Simulation summary

When the transition state of the gas-phase ligand exchange SiCl(CH3)3 + AlH3 → SiHCl(CH3)2 + AlH2(CH3) (singlet path) is calculated with ωB97X-D3(BJ), the imaginary frequency ν‡ (absolute value) is 262 1/cm, the silicon–aluminum interatomic distance for the additional bond joining the reactants is 2.65 Å, the Si–Al Mayer BO (additional inter-reactant bond) is 0.30 and the overall charge on the first reactant's atoms by Hirshfeld (stockholder) partitioning is 0.06 e.

We ran ωB97X-D3(BJ) on the transition state of the gas-phase protolysis Rh(cod)Cp + HI → Rh(cod)I + CpH (singlet path; cod: 1,5-cyclooctadiene) and found that its imaginary frequency ν‡ (absolute value) is 963 1/cm and its overall charge on the first reactant's atoms by Hirshfeld (stockholder) partitioning is 0.42 e.

We ran ωB97X-D3(BJ) on the transition state of the gas-phase protolysis NbF5 + (CH3)3CNH2 → Nb((CH3)3CNH)F4 + HF (singlet path) and found that its imaginary frequency ν‡ (absolute value) is 111 1/cm and its overall charge on the first reactant's atoms by Hirshfeld (stockholder) partitioning is -0.12 e.

When the gas-phase silyl-transfer TS leading from the reactants RhCl(PF₃)₂ and Si₂H₆ to the products Rh(SiH₃)(PF₃)₂ and SiH₃Cl (elementary reaction 2 of 2 in the spin-singlet route) is calculated with ωB97X-D3(BJ), the imaginary frequency ν‡ (absolute value) is 140 1/cm, the rhodium–silicon interatomic distance for the additional bond joining the reactants is 2.62 Å, the Rh–Si Mayer BO (additional inter-reactant bond) is 0.43, the phosphorus–silicon interatomic distance for the additional bond joining the reactants is 2.97 Å, the P–Si Mayer BO (additional inter-reactant bond) is 0.18 and the overall charge on the first reactant's atoms by Hirshfeld (stockholder) partitioning is 0.05 e.

When the transition state of the gas-phase protolysis MoF6 + (CH3)2NNH2 → Mo(CH3N(CH3)NH)F5 + HF (singlet path) is calculated with ωB97X-D3(BJ), the imaginary frequency ν‡ (absolute value) is 859 1/cm and the overall charge on the first reactant's atoms by Hirshfeld (stockholder) partitioning is -0.45 e.

We ran ωB97X-V on the [MoO₂Br₂···SiH(NH₂)₃]‡ transition state on the gas-phase pathway to MoH(O)₂Br + SiBr(NH₂)₃ (singlet path; second reactant: a molecular model of a hydride on nitride; surface modeled: silicon nitride) (remark: another of the model's groups binds in the highest saddle, which may lie too low) and found that its imaginary frequency ν‡ (absolute value) is 111 1/cm, its molybdenum–silicon interatomic distance for the additional bond joining the reactants is 2.89 Å, its Mo–Si Mayer BO (additional inter-reactant bond) is 0.28, its molybdenum–nitrogen interatomic distance for the additional bond joining the reactants is 2.40 Å, its Mo–N Mayer BO (additional inter-reactant bond) is 0.30 and its overall charge on the first reactant's atoms by Hirshfeld (stockholder) partitioning is -0.22 e.

When TS(Ru(CO)₄ + HCl → RuHCl(CO)₄, gas-phase oxidative addition) (S = 0 pathway) is calculated with ωB97X-D3(BJ), the imaginary frequency ν‡ (absolute value) is 294 1/cm and the overall charge on the first reactant's atoms by Hirshfeld (stockholder) partitioning is 0.08 e.

When the TS of the SiH(CH₂)(CH₃)₂ + H₂ abstraction channel in the gas-phase reaction of H atoms with SiH(CH₃)₃ (reaction path with 2S+1 = 2) is calculated with ωB97X-D3(BJ), the imaginary frequency ν‡ (absolute value) is 1419 1/cm, the overall charge on the first reactant's atoms by Hirshfeld (stockholder) partitioning is 0.02 e and the total spin population on the atoms of the first reactant is 0.60.